{"compound": "gaseous Al(CH2SiMe3)Cl2", "system": "name: dichloro(trimethylsilylmethyl)aluminium", "method": "ωB97X-D3(BJ)", "q_Hirshfeld(Al) [e]": 0.51, "Hirshfeld charge on the trimethylsilylmethyl ligand [e]": -0.07, "q_Hirshfeld per Cl atom [e]": -0.21}
{"compound": "loss of one H atom from adsorbed IrH(PF3)4 to the Al/Ir-terminated IrAl(110) surface, leaving Ir(PF3)4* and H*", "method": "optB88-vdW//rev-vdW-DF2", "remark": "this method puts whole depositions too far uphill", "reaction energy with each species adsorbed separately [eV]": -0.99}
{"compound": "amorphous InGaZnO4 (a-InGaZnO4)", "system": "O atom (bonded to 1 In, 1 Ga and 2 Zn; 3.37 Å from the defect) at an O vacancy (charge +2; the missing O was bonded to 1 In, 1 Ga and 1 Zn; nearest metals In at 2.1 Å, Zn at 2.2 Å, Ga at 2.4 Å, Zn at 2.9 Å and Zn at 3.0 Å)", "method": "DFT (r2SCAN)", "remark": "not checked against measurements; a learned potential made the glass; without the cell's charged background, about 0.2 eV higher per unit of positive charge; with the core hole its sign may differ", "O 1s BE shift (initial state only) vs. mean O BE of the defect-free film [eV]": 0.55, "initial-state chemical shift of the O 1s XPS binding energy from the same atom's defect-free value [eV]": -0.02}
{"compound": "amorphous In-Ga-Zn oxide (In:Ga:Zn = 10:1:1)", "system": "O atom (of a hydroxyl; neighbours In at 2.18 Å (which has 5 O), In at 2.19 Å (5 O); H at 0.982 Å; 0.98 Å from the defect) at interstitial H (charge +1; as a hydroxyl; nearest metals In at 2.6 Å, In at 2.6 Å, In at 3.0 Å, In at 3.1 Å and In at 3.2 Å)", "method": "HSE06 on r²SCAN geometries", "remark": "such values missed their lab check; a learned potential made the glass; includes a lasting rearrangement of the glass; the sign means little, as η is near 1", "C_Q (e²qQ/h) of ¹⁷O [MHz]": 5.85, "quadrupolar asymmetry parameter ηQ": 0.78}
{"compound": "thermally activated ALD of rhodium on Rh(111) with [RhCp(η4-butadiene)] in the first half-cycle and O2 in the second", "system": "doses: 10 Pa for 2 s then 100 Pa for 10 s, with 5 s purges", "method": "a mean-field microkinetic model on r²SCAN+rVV10//rev-vdW-DF2 (worse than guessing on published processes)", "remark": "this model missed its lab check; the precursor already loosens a ligand as it lands; the model has no sink for the precursor's carbon, so any that stays limits growth; the slab's lower magnetic state isn't used", "low-temperature edge of the ALD window for temperatures scanned from 50 to 400 °C [°C]": 225}
{"compound": "film of Al2O3 on SiO2-covered Si(001)", "system": "model's 2 O atoms bonded to two Si in the amorphous Al2O3 in a stack", "method": "PBEsol on HSE06 geometries", "remark": "atoms' shifts narrowly missed their lab check; one small model of the interface; includes this model's interface dipole", "mean O 1s core-electron binding energy (CEBE) shift in the initial-state picture, relative to the mean CEBE inside the amorphous SiO2 atop the channel [eV]": 0.39, "minimum O 1s core-level binding-energy shift (initial-state approximation, referenced to the mean inside the amorphous SiO2 layer on the upper face of the channel) [eV]": 0.38, "O 1s initial-state CLS, maximum (ref. mean line inside a-SiO2 on top channel face) [eV]": 0.41}
{"compound": "solid W(C9H14Si)(CO)3 (C9H14Si has SMILES C[Si](C)(C)c1ccccc1)", "system": "molecular crystal, space group P-1, 2 formula units per primitive cell, hypothetical packing copied from the Mo analogue", "method": "rev-vdW-DF2", "mean W-C bond length [angstrom]": 2.243, "shortest non-bonded O...H distance between molecules [angstrom]": 2.43, "shortest non-bonded C...H distance between molecules [angstrom]": 2.78, "closest intermolecular H···H contact [angstrom]": 2.22, "shortest non-bonded W...O distance between molecules [angstrom]": 4.30}
{"compound": "the reaction Al(N(CH3)2)3* + TiI4* → Al(N(CH3)2)3I* + TiI3* on Al-terminated Al3Ti(110)", "method": "r²SCAN+rVV10//rev-vdW-DF2", "remark": "the same calculation in rev-vdW-DF2 missed its lab check; may include the slab's own magnetism; close to its periodic image, so may depend on the cell's size; only an estimate, as no saddle converged", "reaction barrier referenced to the separately adsorbed reactants [eV]": 1.12}
{"compound": "Ru2Si", "space_group": "Pnma", "system": "free-standing 0.62 nm thick (001) film, 10 atomic layers, both faces Si-terminated and cut 0.24 Å above the next Ru layer, 300 K, current along [100]", "method": "DFT (r2SCAN)", "remark": "not checked against measurements", "Sharvin conductance per unit width with EF shifted by -0.2 eV [G₀/nm]": 4.81, "Sharvin conductance per unit width with EF shifted by -0.1 eV [G₀/nm]": 4.41, "Sharvin conductance per unit width with EF shifted by +0.1 eV [G₀/nm]": 5.88, "Sharvin conductance per unit width with EF shifted by +0.2 eV [G₀/nm]": 6.06}
{"compound": "Sn-doped 4H-SiC (P6₃mc, 1.3×10²¹ cm⁻³, 2.78% of Si sites substituted)", "system": "ordered neutral h-site dopants, 4 C neighbors, undoped-host lattice (r2SCAN), site sym. 3m, w/o SOC", "method": "HSE06 on r²SCAN geometries", "remark": "not checked against measurements", "calculated energy gap of the pure host crystal [eV]": 3.137}
{"compound": "gas-phase oxidative addition CuCp + NH3 → CuH(NH2)Cp", "method": "ωB97M-V//ωB97X-D3(BJ)", "tunneling factor κ from the Eckart model at 100 °C for the triplet pathway's highest transition state": 5.3, "tunneling factor κ from the Eckart model at 200 °C for the triplet pathway's highest transition state": 2.6, "tunneling factor κ from the Eckart model at 300 °C for the triplet pathway's highest transition state": 1.9, "tunneling factor κ from the Eckart model at 400 °C for the triplet pathway's highest transition state": 1.6}
{"compound": "gaseous Ni(allyl)2⁺", "system": "cation of: bis(allyl)nickel", "method": "ωB97M-V//ωB97X-D3(BJ)", "lowest-energy spin multiplicity": 2}
{"compound": "amorphous Al2O3 surface with OH at an areal density of 7.2 nm⁻²", "system": "surface O atom (bonded to 3 Al, and to Ti of the adsorbate; 1.8 Å below the adsorbate-free surface's top heavy atom) beside intact adsorbed TiF4, coverage = 0.90/nm2", "method": "r²SCAN+rVV10", "remark": "one small patch, and a learned potential made the glass; the surface is metastable, as it has a lower form; partly dissociated, with a bond stretched by over 18%; a bond of the surface opens", "minimum bond distance r_min(O–Al) [angstrom]": 1.85, "longest O–Al bond [angstrom]": 1.94, "O–Ti bond length to the adsorbate [angstrom]": 2.22}
{"compound": "rutile SnO2", "space_group": "P42/mnm", "system": "C on O's site, charge +4, C relaxed off the site, like an interstitial beside a vacancy, no free-carrier scattering, 1e20 defects/cm³, averaged over directions", "method": "r²SCAN + T-matrix and Boltzmann transport", "remark": "this method missed its lab check on dopants that give free carriers; the defect's scattering is probably a little low", "lattice contribution to thermal conductivity at room temperature including boundary scattering with Lb = 20 nm [W/m·K]": 7.40, "lattice contribution to thermal conductivity at room temperature including boundary scattering with Lb = 100 nm [W/m·K]": 10.4, "lattice contribution to thermal conductivity at room temperature including boundary scattering with Lb = 1000 nm [W/m·K]": 13.7}
{"compound": "gas-phase ion-pair formation e⁻ + TiCl4(PMe3) → TiCl3(PMe3)⁺ + Cl⁻ + e⁻", "method": "PBE0-D3(BJ)//ωB97X-D3(BJ)", "remark": "not checked against measurements", "thermochemical threshold at 0 K [eV]": 6.57}
{"compound": "free-standing (011) slab of polar orthorhombic (Pca21) Hf0.5Zr0.5O2 with 8 cation layers", "system": "polar axis c, Hf and Zr in alternate planes, in-plane lattice relaxed, with areas as cut, with 1 × (OH⁻ added on the positive face and H⁺ added on the negative face) per 37 Å² cell", "method": "r²SCAN+rVV10", "remark": "not checked against measurements", "polar displacement ratio u_mid/u_bulk (mid-film component along u_bulk) [%]": 111, "size of the in-plane polar shift between the cation and anion sublattices in the middle of the film [angstrom]": 0.227, "polar shift of the cation sublattice against the anion sublattice at the slab center, toward the positive face [angstrom]": 0.226}